crystal, space group, case, method, remark, result
clean (100)-oriented TiN surface, -, "reaction [C5HF6O2]* + MoCl5 → Cl* + [C5HF6O2]MoCl4* at a full inhibitor layer of hexafluoroacetylacetone (enol) (bound by Hhfac → C5HO2F6* + ½ H2; 2.8 per nm²), A = 1.78 nm², P = 10 Pa", transition-state theory on optB88-vdW//r2SCAN+rVV10, "not checked against measurements; from a constrained structure, not a true saddle; the adsorbed precursor is ionized, so this holds only at about one per cell; the final products' energy is unknown; with estimated vibrations", "log10 of the net rate per site in s⁻¹, ignoring competing reactions (250 °C) -29.7; log10 of the net rate per site in s⁻¹, ignoring competing reactions (400 °C) -23.6; log10 of the net rate per site in s⁻¹, ignoring competing reactions (550 °C) -19.7"
"amorphous multicomponent oxide with In, Ga and Zn cations in a mole ratio of 3:1:2", -, "O atom (bonded to 2 Ga and 1 Zn; to 1 In, 2 Ga and 1 Zn without the defect; 3.29 Å from the defect) at interstitial H (charge +1; as a hydroxyl; nearest metals Zn at 2.5 Å, In at 2.5 Å, Zn at 2.7 Å, In at 2.8 Å and Ga at 3.5 Å)", HSE06 on r2SCAN geometries, such values missed their lab check; a learned potential made the glass; includes a lasting rearrangement of the glass, quadrupole coupling C_Q of ¹⁷O 4.65 MHz
"0.463 at.% Ga-substituted Ge (Fd-3m, impurity density 2.0×10²⁰ cm⁻³)", -, "neutral dopants in a periodic supercell, undoped r2SCAN lattice parameters, without SOC, CBM taken at L", LAK on r2SCAN geometries, not checked against measurements, number of free holes per dopant 1
subsurface interstitial C under the Mo(110) surface, -, "1.8 C atoms/nm², most stable site 2.15 to 4.3 Å deep", rev-vdW-DF2, -, height of C above the clean surface's top atoms -3.20 Å; distance from C to the nearest Mo 1.97 Å; Bader charge of C -1.40 e
Pca2₁ Hf₀.₅Zr₀.₅O₂, -, "biaxially strained (-2%) (001) film, single Hf₁₆Zr₁₆O₆₄ SQS, coherent polarization reversal by exchange of the polar and nonpolar spacer layers", PBEsol, not checked against measurements, switching barrier 61.1 meV per formula unit; spontaneous polarization (half the charge switched along c) 60.7 μC/cm²
amorphous Al2O3 with 7.2 OH per nm², -, "reaction [C8H17S]* + MoCl5 → Cl* + [C8H17S]MoCl4 at a full inhibitor layer of 1-octanethiol (bound by OctSH + OH* → C8H17S* + H2O; 4.5 per nm²), 1.11 nm² cell, gas at 10 Pa", transition-state theory on optB88-vdW//r2SCAN+rVV10, not checked against measurements; one patch of a glass that a learned potential made; the separated products may be too high; the slab has a lower form; with estimated vibrations, log10 of the rate constant of desorption of the gaseous product in s⁻¹ (400 °C) 12.0
Ni2In3, P-3m1, -, r2SCAN + Boltzmann transport, this method missed its lab check, phonon-limited resistivity at 373 K (along a) 8.16 μΩ cm; phonon-limited resistivity at 373 K (along c) 12.0 μΩ cm; phonon-limited resistivity at 373 K (averaged over directions) 9.13 μΩ cm
amorphous oxide of In and Zn in the atomic ratio 5:1, -, "O atom (bonded to 2 In and 2 Zn; 3.28 Å from the defect) at an O vacancy holding two H (charge +2; as one H on metal and a hydroxyl; the missing O was bonded to 4 In and 1 Zn; nearest metals Zn at 2.0 Å, In at 2.3 Å, In at 2.6 Å, In at 2.7 Å and In at 2.8 Å)", HSE06 on r2SCAN geometries, "such values missed their lab check; a learned potential made the glass; the sign means little, as η is near 1", quadrupole coupling C_Q of ¹⁷O -1.81 MHz
H adatom on clean GaN(10-10), -, coverage of 1.01 nm⁻², HSE06-D3//r2SCAN+rVV10, not checked against measurements, adsorption energy (negative if bound) -2.98 eV; adsorption energy (against half a free H2 molecule) -0.72 eV
"Si₀.₅Ge₀.₅(100)-(2×1) with one H per dimer atom, after substituting F for 6.5 H per nm²", -, 1.23 nm² slab cell, RPBE//r2SCAN+rVV10, "a rebuilt layer, which a real surface needn't reach; one random arrangement of the alloy; r2SCAN+rVV10 missed its lab check on level shifts", shift of the vacuum level from the unmodified surface (against the potential deep in the slab) 0.98 eV
Ir, "Fm-3m, cubic", "point defect Bᵢ, p(B₂H₆) = p(H₂) = 1 bar, assuming no compound formation", r2SCAN+rVV10 on rescaled r2SCAN geometries, the same calculation in r2SCAN missed its lab check on heats of solution, log10 of the solubility in B atoms per host atom (100 °C) -6.4
GaSb, -, "point defect Sn_Ga, N_defect = 1e20 cm^-3, charge state +1, free-carrier scattering omitted", HSE06 (partly with r2SCAN force constants) + T-matrix and Boltzmann transport, the same calculation in r2SCAN missed its lab check on dopants that give free carriers; the defect's scattering is probably a little low, mean phonon-defect scattering rate (0.5 THz) 0.013 ns⁻¹; mean phonon-defect scattering rate (1 THz) 0.36 ns⁻¹; mean phonon-defect scattering rate (1.5 THz) 9.8 ns⁻¹; mean phonon-defect scattering rate (2 THz) 21 ns⁻¹; mean phonon-defect scattering rate (3 THz) 2.1 ns⁻¹
gaseous IrH(PF3)4⁻, -, "doublet, anion of: hydridotetrakis(trifluorophosphine)iridium", ωB97X-D3(BJ), -, zero-point energy 1.323 eV
(101)-oriented alpha-cristobalite SiO₂ with 4.9 Q3 Si-OH surface sites per nm², -, "band of the bend of OH bonded to Si (mixed with the Si-O stretch of OH bonded to Si; the lower in wavenumber of 2 such; 3 modes per cell) at the reacting site before the step O-H* + SiH3(NiPr2) → O-SiH3* + HNiPr2, 1.6 nm² per periodic cell", PBEsol, not checked against measurements, "infrared intensity (per cell, field normal to the surface) 180 km/mol"
gaseous SiH3F⁺, -, "doublet, in loosely held pieces, cation of: fluorosilane", ωB97X-D3(BJ), -, Hirshfeld charge on the Si atom 0.80 e; least positive Hirshfeld charge on one H atom 0.05 e; most positive Hirshfeld charge on one H atom 0.13 e; Hirshfeld charge on the F atom -0.10 e; Hirshfeld spin population on the Si atom 0.74; lowest Hirshfeld spin population on one H atom 0.02
an N dangling bond (backed by three Al) near the interface of Al2O3 on Al0.25Ga0.75N(0001), -, "1.1 Å into the Al0.25Ga0.75N from interface 2, the N face, (000-1), of Al0.25Ga0.75N against Al2O3, total charge +1, reaction: among the atoms of N-H + H on an anion, a step that breaks N-H, Al-O and O-H and forms N-H and O-H", HSE06, one path at one site in one model; not checked against measurements, reaction energy (final less initial state) 0.93 eV
β-Si₃N₄(0001) with surface group densities of 6.0 nm⁻² (OH) and 6.0 nm⁻² (NH), -, "MoCl5 adsorbed on a full inhibitor layer of (dimethylamino)trimethylsilane (bound by SiMe3(NMe2) + H* → SiC3H9* + C2H7N; 2.0 per nm²), less one molecule per cell,, in-plane cell area 1.50 nm²", HSE06-D3(BJ)//r2SCAN+rVV10, not checked against measurements; the slab has a lower form, molecular adsorption energy (negative if bound) -1.46 eV
otherwise H-covered Si(110), -, "reaction GeCl2(g) → GeCl2* (addition to dangling bonds; the Ge atom bridges the two sites) at two bonded surface atoms (bare Si and bare Si), 1.25 nm² cell", r2SCAN+rVV10, not checked against measurements; one of the step's bonds has already formed, adsorption energy before reaction (negative if bound) -0.99 eV
low-density amorphous InGaZnO₄ (5.24 g/cm³), -, "O atom (bonded to 1 In, 1 Ga and 2 Zn at 1.89 to 2.21 Å), pristine, quenched model 7", HSE06 on r2SCAN geometries, such values missed their lab check; a learned potential made the glass, quadrupole coupling C_Q of ¹⁷O 1.78 MHz
reaction Ru(dmbd)(CO)3(g) + 3 O2(g) → Ru(s) + 9 CO(g) + 5 H2(g), -, "dmbd: 2,3-dimethylbutadiene", r2SCAN+rVV10//rev-vdW-DF2, "this method missed its lab check, putting depositions too far uphill", electronic reaction energy 0.08 eV; reaction free energy with each gas at 1 bar (200 °C) -8.02 eV; reaction free energy with each gas at 1 bar (300 °C) -9.43 eV; reaction free energy with each gas at 1 bar (400 °C) -10.83 eV
substitutional Cu on the Ga site in freestanding GaS monolayer, -, -, HSE06, not checked against measurements, formation energy when neutral (from fcc Cu and solid Ga) 1.84 eV
O vacancy near the interface in Hf₀.₅Zr₀.₅O₂/SiO₂/Si(001), -, "3.7 Å into the amorphous Hf0.5Zr0.5O2 from interface 3, the second interface of SiO2 with Hf0.5Zr0.5O2, at a site bonded to 2 Hf + 1 Zr, Fermi level at the VBM of Si, against O2 molecules", HSE06, one site in one model; not checked against measurements, formation energy (charge 0) 6.21 eV
"amorphous multicomponent oxide with In, Ga and Zn cations in a mole ratio of 5:1:3", -, hydroxyl's O at interstitial H (charge +1), r2SCAN with a full core hole, such values missed their lab check; a learned potential made the glass; some sites aren't minima in HSE06; some sites include a lasting rearrangement of the glass, "centroid of the O K-edge absorption (over 528 to 548 eV, with 1 eV broadening, calibrated to ZnO's measured peak, mean over 16 sites) 539.30 eV; centroid of the O K-edge absorption (over 528 to 548 eV, with 1 eV broadening, calibrated to ZnO's measured peak, lowest of 16 sites) 538.85 eV; centroid of the O K-edge absorption (over 528 to 548 eV, with 1 eV broadening, calibrated to ZnO's measured peak, highest of 16 sites) 539.73 eV; scatter (1σ) of the centroid of the O K-edge absorption (over 16 sites) 0.26 eV; centroid of the O K-edge absorption (over 528 to 548 eV, with 1 eV broadening, calibrated to ZnO's measured peak, mean over the 6 sites where it's bonded to 2 In and 1 Zn) 539.16 eV; centroid of the O K-edge absorption (over 528 to 548 eV, with 1 eV broadening, calibrated to ZnO's measured peak, mean over the 5 sites where it's bonded to 3 In) 539.40 eV"
CH₂CHOH* → CH₂COH* + H* on Ni(111), -, -, optB88-vdW//rev-vdW-DF2, the same calculation in rev-vdW-DF2 missed its lab check, activation barrier from the adsorbed reactant 0.57 eV; energy of the transition state relative to the gas-phase reactant -0.42 eV